Calculated properties

At the r²SCAN level, the (11-20) surface of S1 Te1 Y2 (space group No. 194) (6.0 Å film) shows a mean distance to the nearest neighbour of 2.738 Å, a distance between the film's outermost nuclei of 4.677 Å and a shortest distance between two atoms of 2.605 Å.
At the MVS level, the neutral palladium vacancy (site 3 of 3) in Cu3 Pd5 (space group No. 65) (32-atom cell) shows a density of states within about 0.4 eV of the Fermi level of 0.867 states/eV per atom.